Calculated properties

Crystal	Symmetry	Theory	Remark	K/G	Longitudinal speed of sound [km s⁻¹]	Transverse sound velocity [km s⁻¹]	Average sound velocity [km s⁻¹]	T_Debye [K]	κ_min [W m⁻¹ K⁻¹]	observed
CoInTiS₃	P2₁/m	r2SCAN meta-GGA	-	1.44	3.77	2.26	2.50	272	0.62	-
Y₂Ni₇Al₁₂	P6̄	r2SCAN meta-GGA	metallic, and in good metals electrons carry most of the heat	2.25	6.42	3.39	3.79	460	1.2	-
Ca5P4	Cmce	r2SCAN meta-GGA	-	1.60	6.30	3.68	4.08	425	0.93	-
LiClO₄	Pnma	r2SCAN meta-GGA	-	1.67	4.66	2.69	2.98	390	1.1	-
CsEuCl₃	Pm3̄m	r²SCAN+rVV10	-	1.98	3.39	1.86	2.08	190	0.37	-
TiMnPt₂	P4/mmm	r2SCAN meta-GGA	metallic, and in good metals electrons carry most of the heat	2.20	4.75	2.53	2.82	342	0.90	-
Cu₃Ag	P4/mmm	r2SCAN meta-GGA	metallic, and in good metals electrons carry most of the heat	3.64	4.49	2.02	2.27	288	0.86	-
ZrTiO₄	C2/m	r2SCAN meta-GGA	-	3.53	7.58	3.43	3.87	486	1.4	-
MgW₂Ir₃	P4/mmm	r2SCAN meta-GGA	metallic, and in good metals electrons carry most of the heat	1.67	4.98	2.87	3.19	386	0.98	-
Y₄O₄S₃	Amm2	r2SCAN meta-GGA	-	2.06	6.04	3.28	3.66	424	1.1	-
Ba2NF	R-3m	r2SCAN meta-GGA	-	2.08	3.92	2.12	2.37	248	0.56	-
YMnInSe₃	Cmcm	r²SCAN+rVV10	-	2.59	3.00	1.52	1.70	170	0.38	-
PdPtZn3Sn2	P63/mmc	r2SCAN meta-GGA	metallic, and in good metals electrons carry most of the heat	2.91	4.15	2.01	2.26	256	0.66	-
Sr₃Co₂O₅Cl₂	Imm2	r²SCAN+U	-	1.67	5.16	2.97	3.30	396	1.0	-
V₅P₂N	Pbam	r2SCAN meta-GGA	metallic, and in good metals electrons carry most of the heat	1.85	8.20	4.59	5.11	676	1.9	-
CaNi₂Ga₅	Immm	r2SCAN meta-GGA	metallic, and in good metals electrons carry most of the heat	1.78	4.88	2.77	3.08	361	0.90	-
MgAg₆Zn	P6̄m2	r2SCAN meta-GGA	metallic, and in good metals electrons carry most of the heat	3.47	3.83	1.75	1.97	228	0.62	-
Y4RhAl3	Pmm2	r2SCAN meta-GGA	metallic, and in good metals electrons carry most of the heat	2.30	4.74	2.49	2.78	287	0.65	-
Na₂ZnAlF₇ weberite	-	r2SCAN meta-GGA	-	1.87	5.93	3.32	3.69	481	1.3	-
La₂IrPdP₂O₂	P4̄m2	r2SCAN meta-GGA	metallic, and in good metals electrons carry most of the heat	2.64	4.41	2.21	2.48	283	0.72	-
Hg	Cmmm	r2SCAN meta-GGA	metallic, and in good metals electrons carry most of the heat	7.09	1.67	0.57	0.65	65	0.18	Hg (solid, R-3m): longitudinal speed of sound 1.7 km/s (solid, probably near melting point), Debye temperature 72 K (solid mercury)
SrLa₄Al₄TiO₁₅	Cmmm	r2SCAN meta-GGA	-	1.51	7.88	4.68	5.18	692	1.9	-
VW₄O₁₂	Fmmm	r²SCAN+U	metallic, and in good metals electrons carry most of the heat	1.43	6.48	3.90	4.31	557	1.5	-
SrLaSn	P6₃/mmc	r2SCAN meta-GGA	metallic, and in good metals electrons carry most of the heat	2.06	3.39	1.84	2.05	189	0.38	-